Simulation summary

| Formula | Space group | Case | Functional | Remark | Result |
|---|---|---|---|---|---|
| Mo2S3Se | P3m1, #156 | neutral molybdenum-on-sulfur antisite defect (Mo_S) (site 3 of 3), 24 atoms/cell | rev-vdW-DF2 | doubtful | net spin moment of the cell 2.004 μB; largest spin moment on one atom 1.569 μB |
| Mo3Se2Te6W | P-6m2, #187 | substitutional iodine impurity at the selenium site (I_Se), site fraction 1/6 | rev-vdW-DF2 | doubtful: the moment doesn't fit the electron count, so bands are partly filled on this k-mesh | net spin moment of the cell 0.619 μB; largest spin moment on one atom 0.135 μB |
| MoS2Se2W | P3m1, #156 | neutral molybdenum vacancy defect (Vac_Mo), 24 atoms/cell | r²SCAN+rVV10 | doubtful: the moment doesn't fit the electron count, so bands are partly filled on this k-mesh | net spin moment of the cell 1.875 μB; largest spin moment on one atom 0.275 μB |
| HfSn3O8 | Pmmm | Ga substituting for Sn (site 2 of 3), 1 in 6 | r²SCAN+rVV10 | - | net spin moment of the cell 0.926 μB; largest spin moment on one atom 0.129 μB |
| ScGa2Al3N6 | Cm | neutral N vacancy (site 2 of 6), 36-atom cell | RPBE | doubtful | net spin moment of the cell 0.333 μB; largest spin moment on one atom 0.066 μB |
| wurtzite GaN | P63mc | neutral Ga vacancy, 36-atom cell | DFT (PBEsol) | - | net spin moment of the cell 2.985 μB; largest spin moment on one atom 0.430 μB |
| rutile HfO2 | P42/mnm | N substituting for O, 12.5% N | DFT (PBEsol) | - | net spin moment of the cell 1 μB |
| Al3N4Y | C2/m, #12 | substitutional cadmium impurity at the aluminum site (Cd_Al) (6-fold site), site fraction 1/12 | DFT (PBE) | doubtful | net spin moment of the cell 0.112 μB; largest spin moment on one atom 0.017 μB |
| C2PbSi | P3m1, #156 | neutral lead vacancy defect (Vac_Pb) (site 2 of 3), 36 atoms/cell | WC | doubtful: the moment doesn't fit the electron count, so bands are partly filled on this k-mesh | net spin moment of the cell 2.25 μB; largest spin moment on one atom 0.574 μB |
| GeMg2N4Si | I-4, #82 | neutral silicon vacancy defect (Vac_Si), 40 atoms/cell | DFT (PBE) | - | net spin moment of the cell 4 μB; largest spin moment on one atom 0.729 μB |
| Mg3O5Zn2 | R-3m, #166 | substitutional copper impurity at the magnesium site (Cu_Mg) (site 2 of 2), site fraction 1/12 | DFT (r2SCAN) | - | net spin moment of the cell 1 μB; largest spin moment on one atom 0.643 μB |
| AlInN2 | P3m1, #156 | neutral interstitial nitrogen (N_i), 36 atoms/cell | DFT-LDA | - | net spin moment of the cell 1.013 μB; largest spin moment on one atom 0.582 μB |
| Al3Ga5N8 | P3m1, #156 | substitutional manganese impurity at the aluminum site (Mn_Al) (site 1 of 3), 16.7% Mn-doped | DFT (PBEsol) | doubtful: the moment doesn't fit the electron count, so bands are partly filled on this k-mesh | net spin moment of the cell 3.563 μB; largest spin moment on one atom 3.214 μB |
| Ge3N8Si3 | P-6, #174 | substitutional antimony impurity at the germanium site (Sb_Ge), 16.7% Sb-doped | mBJ | - | net spin moment of the cell 1 μB; largest spin moment on one atom 0.198 μB |
| Br3ISiSr4 | P-43m, #215 | neutral bromine vacancy defect (Vac_Br), 36 atoms/cell | HSE03 | doubtful | net spin moment of the cell 1 μB |
| MgO4Zn3 | Amm2, #38 | neutral zinc vacancy defect (Vac_Zn) (site 2 of 2), 32 atoms/cell | DFT (PBEsol) | - | net spin moment of the cell 1.999 μB; largest spin moment on one atom 0.298 μB |
| Al5As2P3 | R3m, #160 | substitutional titanium impurity at the aluminum site (Ti_Al) (site 1 of 5), site fraction 1/15 | DFT (r2SCAN) | - | net spin moment of the cell 1 μB; largest spin moment on one atom 0.815 μB |
| MgO2Zn | R-3m, #166 | neutral magnesium vacancy defect (Vac_Mg), 28 atoms/cell | DFT (PBE) | - | net spin moment of the cell 1.998 μB; largest spin moment on one atom 0.171 μB |
| BiMn3O8 | R-3m, #166 | substitutional carbon impurity at the oxygen site (C_O) (next to 3 Mn), site fraction 1/16 | DFT (PBE) | doubtful: the moment doesn't fit the electron count, so bands are partly filled on this k-mesh | net spin moment of the cell 14.24 μB; largest spin moment on one atom 2.662 μB |
| Ba2O6SnZr | P4/mmm, #123 | substitutional indium impurity at the zirconium site (In_Zr), site fraction 1/4 | DFT-LDA | doubtful | net spin moment of the cell 0.275 μB; largest spin moment on one atom 0.025 μB |
| Pb2SSe | R-3m, #166 | neutral lead-on-selenium antisite defect (Pb_Se), 52 atoms/cell | DFT (PBE) | doubtful | net spin moment of the cell 0.212 μB; largest spin moment on one atom 0.040 μB |
| Pb2Sc2Se5 | P-3m1, #164 | substitutional chlorine impurity at the selenium site (Cl_Se) (next to 3 Sc), site fraction 1/20 | rev-vdW-DF2 | doubtful | net spin moment of the cell 0.333 μB; largest spin moment on one atom 0.013 μB |
| Br3ClK4 | Im-3m, #229 | substitutional oxygen impurity at the bromine site (O_Br), site fraction 1/12 | DFT (r2SCAN) | - | net spin moment of the cell 1 μB; largest spin moment on one atom 0.964 μB |
| MnBi2Se2Te2 | P1 | S substituting for Se (next to 3 Bi), 1 in 8 | DFT-LDA | - | net spin moment of the cell 0.000 μB; largest spin moment on one atom 4.521 μB |
| C2SiTi | P63mc, #186 | neutral hydrogen in an interstitial position (H_i), 32 atoms/cell | PBE0 | doubtful | net spin moment of the cell 0.500 μB; largest spin moment on one atom 0.060 μB |
| Li5O5Ta | C2/m, #12 | neutral interstitial tantalum (Ta_i), 33 atoms/cell | WC | doubtful | net spin moment of the cell 0.416 μB; largest spin moment on one atom 0.165 μB |
| Al3GaO6 | R3, #146 | neutral aluminum vacancy defect (Vac_Al) (site 3 of 3), 70 atoms/cell | DFT (r2SCAN) | - | net spin moment of the cell 3 μB; largest spin moment on one atom 0.504 μB |
| Cs4HfI12Zr | R-3m, #166 | neutral cesium vacancy defect (Vac_Cs) (site 1 of 2), 36 atoms/cell | DFT (PBEsol) | doubtful: the moment doesn't fit the electron count, so bands are partly filled on this k-mesh | net spin moment of the cell 0.862 μB; largest spin moment on one atom 0.075 μB |
| AlGa3O6 | R3, #146 | substitutional germanium impurity at the gallium site (Ge_Ga) (site 2 of 3), 16.7% Ge-doped | DFT (r2SCAN) | - | net spin moment of the cell 0.952 μB; largest spin moment on one atom 0.198 μB |
| β-gallium(II) sulfide | - | substitutional cadmium impurity at the gallium site (Cd_Ga), -2.25% (0001) epitaxial strain, dopant fraction 1/16 | r²SCAN+D3(BJ) | doubtful: the moment doesn't fit the electron count, so bands are partly filled on this k-mesh | net spin moment of the cell 0.587 μB; largest spin moment on one atom 0.065 μB |
| calcite-type nickel(II) carbonate | - | substitutional cobalt impurity at the nickel site (Co_Ni), site fraction 1/8 | DFT (PBE) | - | net spin moment of the cell 1 μB; largest spin moment on one atom 2.565 μB |
| t-zirconium dioxide | - | neutral zirconium vacancy defect (Vac_Zr), 24 atoms/cell | revPBE | - | net spin moment of the cell 4 μB; largest spin moment on one atom 0.635 μB |